Simulation summary

crystal & case & method & remark & quadrupole coupling C_Q of ¹⁷O [MHz] \\
\hline
amorphous InGaZnO4 of low density (5.53 g/cm³) & O atom (bonded to 1 In, 1 Ga and 2 Zn; 2.46 Å from the defect) at interstitial H (charge -1; as H on metal; nearest metals Zn at 1.7 Å, In at 1.9 Å, Zn at 2.9 Å, In at 2.9 Å and In at 3.4 Å) & LAK on r2SCAN geometries & such values missed their lab check; a learned potential made the glass; usually not the lowest form at this charge & 2.33 \\